According to r2SCAN+D3(BJ), C2P2O6Te2 in #15 (under 6 GPa) has a mean electron mass of 0.64 m_e.
At the MN12-SX level, Ca2Ba2Sb2Se in #139 shows a mean electron mass of 0.34 m_e.
According to PBEsol, BiMnLi in #129 (remark: doubtful: the gap is so narrow that the bands may be inverted) has a mean electron mass of 0.82 m_e.
At the r²SCAN level, AlInScN3 in #156 (+2.4% [0001] uniaxial strain, lateral dimensions fixed) shows a mean electron mass of 0.28 m_e.
At the r²SCAN level, ZrGa2F8 in C2/m (remark: doubtful) shows a mean electron mass of 3.58 m_e.
According to r2SCAN+rVV10, Pb3O4 in Pbam (+0.5% biaxial strain in the (001) plane) has a mean electron mass of 0.53 m_e.
According to WC, ScMg2SbO6 in #146 has a mean electron mass of 0.47 m_e.
At the LDA level, HgZn3S2Se2 in Pmm2 shows a mean electron mass of 0.09 m_e.
According to LDA, W2SrBa3O6F8 in #1 (remark: doubtful) has a mean electron mass of 1.99 m_e.
According to MS1, PoBiBr in P3m1 (+3% uniaxial strain along [11-20]) has a mean electron mass of 0.14 m_e.
At the PBEsol level, Sc3SbIn2F14 in #44 (remark: doubtful) shows a mean electron mass of 3.87 m_e.
At the PBEsol level, Cd3MgTe4 in #121 ((110) biaxial strain, ε = -0.75%) shows a mean electron mass of 0.09 m_e.
According to PBEsol, AgNaMnTe2 in F222 (remark: doubtful) has a mean electron mass of 1.90 m_e.
According to r²SCAN, Zn3Mg4O7 in #166 ((0001) biaxial strain, ε = -1%) has a mean electron mass of 0.37 m_e.
According to TASK, AgRbCsP in #11 (remark: doubtful) has a mean electron mass of 0.47 m_e.
According to SCAN, MgK4AsP in #160 has a mean electron mass of 0.24 m_e.
At the SCAN+rVV10 level, YAgSe2 in C2/m (-1.5% biaxial strain in the (100) plane) (remark: doubtful) shows a mean electron mass of 0.73 m_e.
At the r²SCAN level, Li4Rb3KTe4 in #107 ((001) biaxial strain, ε = -1.5%) shows a mean electron mass of 0.26 m_e.
According to mBJ, MgB4 in Pnma (+2.4% biaxial strain in the (001) plane) has a mean electron mass of 0.47 m_e.
According to LDA, chalcopyrite silver gallium selenide (+0.75% [110]/[001] shear strain) (remark: doubtful: the gap is so narrow that the bands may be inverted) has a mean electron mass of 0.04 m_e.
At the PBEsol level, HfNa2Cs2S4 in #21 shows a mean electron mass of 0.47 m_e.
According to r²SCAN, AgBiSiSe4 in P1 (remark: doubtful) has a mean electron mass of 0.89 m_e.
According to HLE17, HfCs2Br5I in #107 (remark: doubtful) has a mean electron mass of 2.55 m_e.
At the PBEsol level, GaAlTe2 in I4/mcm shows a mean electron mass of 0.40 m_e.